First-principles data

Crystal  Symmetry  Case  Theory  Remark  ΔEf [eV]
Cs2TiSb2  Ibam  neutral Cs interstitial, 30-atom cell, from the pure elements  r²SCAN+rVV10  doubtful: it includes the strain energy of another functional's geometry  -0.21